Computed values

Within rev-vdW-DF2, the reaction cyclo[CCCHCHCH]* → CCHCHCHC* on Mo(110) precovered with 10.7 O per nm² (simulation cell of 1.12 nm² in the surface plane) (remark: this method missed its lab check on clean surfaces' barriers; the layer rearranges into a higher form than its reference, and a lower one may exist; the layer has a lower arrangement that the search missed) is found to have a reverse activation barrier from the adsorbed product of 1.13 eV.